{"formula": "orpiment (As2S3)", "sg": "P2_1/c", "case": "Cr_As, atomic position 4e: 0.38, 0.18, 0.01", "xc": "r2SCAN+rVV10 with HSE06 band edges", "spectral width of the emission at T = 300 K (h⁺ capture, initial q = -1) [eV]": 0.36}
{"formula": "monoclinic Li3BN2", "case": "S_N, atomic position 4e: 0.49, 0.2, 0.13", "xc": "r2SCAN with HSE06 band edges", "spectral width of the emission at T = 300 K (h⁺ capture, initial q = 0) [eV]": 0.86}